Calculated properties

| Compound | Symmetry | Case | Functional | Result |
|---|---|---|---|---|
| AgO3V | R3c, rhombohedral | - | r2SCAN, of the electrons alone, at long wavelengths | RI 2.634; optical birefringence 0.530 |
| As4Ho3In | Pm-3m, cubic | - | r2SCAN | average volume per atom 24.1 Å³ per atom |
| HIr2 | P-31m, trigonal | - | time-dependent LDA | TDDFT principal electron energy-loss peak position 32.2 eV |
| Be4Ir2Pt | I4/mmm, tetragonal | - | r2SCAN+rVV10 | crystallographic density Dx 13.91 g cm⁻³; decomposition energy (negative if stable) 8 meV per atom; cohesive energy (E_coh) 5.92 eV per atom; DOS(EF) 0.24 per eV per atom |
| LiPt2Cd | P4/mmm | - | r2SCAN | computed bandgap 0.00 eV |
| H2IrLu2 | I4/mmm, tetragonal | - | r2SCAN+rVV10, from the Fermi surface | average plasma frequency ωp 3.97 eV |
| B4LaRu | Cmmm, orthorhombic | - | PBEsol, at 300 K with vibrations | finite-temperature volume V at 300 K (DFT-PBEsol, vibrations included) 10.97 Å³ per atom |
| Co2MoU | P2221, orthorhombic | - | r2SCAN | E_form 0.17 eV per atom |
| La2BI2 | P-3m1 | - | PBE | E_form -0.76 eV per atom |
| LaOS | Cmce | - | r2SCAN | crystallographic density Dx 5.29 g cm⁻³; decomposition energy (negative if stable) -2 meV per atom; cohesive energy (E_coh) 6.14 eV per atom |
| Cu6Hg3S12Sb4 | R3, rhombohedral | - | HSE06 | computed bandgap 1.11 eV |
| BiCdNi3S2 | R-3m, rhombohedral | pair: Bi Cd | PET-OMATPES, in a cluster expansion on structures that the potential relaxed and DFT didn't | critical temperature for disordering predicted by a machine-learned interatomic potential's cluster expansion 597 K; complete disordering temperature (MLIP-based cluster expansion) 3954 K; proportion of antisites at 1000 K predicted by a cluster expansion of machine learning interatomic potential energies 31 %; E_ord (MLIP-CE) 10 meV per atom |